RPBE//r²SCAN+rVV10 gives the reaction Al* + 3 F* + 2 Htfac(g) → Al vacancy + AlF(tfac)2(g) + 2 HF(g) (tfac = trifluoroacetylacetonate) at a top Al atom (originally bonded to 6 F) on 6-fold site of α-AlF₃(011̄2) (1.92 nm² cell) (remark: r2SCAN+rVV10 missed its lab check on which materials etch) a total reaction energy per atom removed of 2.87 eV.

HSE06-D3(BJ)//r²SCAN+rVV10 predicts that the reaction Zr* + 4 F* + 3 SiH4(g) → Zr vacancy + ZrH3F(g) + 3 SiH3F(g) at a top Zr atom (originally bonded to 6 F; already out on the surface, 6.4 Å from its lattice site) on fluorinated (1̄11) surface of monoclinic ZrO₂ with 18.0 F atoms per nm² (in a rebuilt form of the surface, 1.33 nm² cell) (remark: r2SCAN+rVV10 missed its lab check on which materials etch; the surface has many rebuilt forms, and lower ones may exist; the surface is metastable, as it has a lower form) has a total reaction energy per atom removed of 6.01 eV.

HSE06-D3(BJ)//r²SCAN+rVV10 predicts that the reaction Zr* + 4 F* + 4 SiH4(g) → Zr vacancy + ZrH4(g) + 4 SiH3F(g) at a top Zr atom (originally bonded to 6 F) on ZrF₄(1̄11) in the β phase (1.80 nm² cell) (remark: r2SCAN+rVV10 missed its lab check on which materials etch) has a total reaction energy per atom removed of 7.36 eV.

RPBE//r²SCAN+rVV10 gives the etch reaction CuCl(s) + HI(g) → CuI(g) + HCl(g) of crystalline CuCl in F-43m (remark: only r2SCAN+rVV10 has a lab check's verdict) a total reaction energy per atom removed of 0.91 eV.

HSE06-D3(BJ)//r²SCAN+rVV10 gives the reaction Ga* + 3 F* + 2 Hacac(g) → Ga vacancy + GaF(acac)2(g) + 2 HF(g) at a top Ga atom (originally bonded to 6 F) on GaF₃(011̄2) surface at a six-coordinate site (2.01 nm² cell) (remark: r2SCAN+rVV10 missed its lab check on which materials etch) a total reaction energy per atom removed of 3.05 eV.

r²SCAN+rVV10 gives the etch reaction ScF3(s) + Htfac(g) → ScF2(tfac)(g) + HF(g) (tfac = trifluoroacetylacetonate) of crystalline ScF₃ in Pm-3m a total reaction energy per atom removed of 2.94 eV.

HSE06-D3(BJ)//r²SCAN+rVV10 predicts that the reaction Ti* + 4 F* + 2 Ga(NMe2)3(g) → Ti vacancy + TiF2(NMe2)2(g) + 2 GaF(NMe2)2(g) at a top Ti atom (originally bonded to 4 O and 2 F) on fluorinated anatase TiO₂(101) at 10.3 F/nm² (1.16 nm² cell) (remark: r2SCAN+rVV10 missed its lab check on which materials etch) has a total reaction energy per atom removed of 3.91 eV.

r²SCAN+rVV10 gives the etch reaction SrF2(s) + HI(g) → SrFI(g) + HF(g) of crystalline SrF₂ in Fm-3m a total reaction energy per atom removed of 4.16 eV.